Computed values

Crystal & Symmetry & System & Theory & Remark & Work function [eV] \\
\hline
PtPdZn4 & C2/m, monoclinic & (100) surface, 4.1 Å thick layer & r²SCAN & doubtful & 3.56 \\
NbMnRuIr & F-43m & (110) surface, 4.4 Å film & PBEsol+SOC & - & 4.54 \\
YPd2Au8 & C2/m, monoclinic & (100) surface, 7.2 Å thick layer & MGGAC & - & 4.69 \\
YZrZn2 & P4/mmm, tetragonal & (110) surface, 4.8 Å thick layer & HSE & - & 3.75 \\